DFT results

amorphous form of InGaZnO4, H atom (neighbours Zn at 1.59 Å (which has 4 O), In at 2.15 Å (4 O); nearest O at 2.61 and 2.62 Å) at interstitial H (charge -1; as H on metal; nearest metals Zn at 1.6 Å, In at 2.1 Å, Zn at 2.8 Å, In at 3.0 Å and Ga at 3.3 Å) / LAK on r2SCAN geometries (remark: such values missed their lab check, which had only other elements; a learned potential made the glass; usually not the lowest form at this charge) / electric quadrupole coupling constant C_Q of the ²H nucleus 0.068 MHz / asymmetry η_Q of the quadrupole coupling tensor 0.17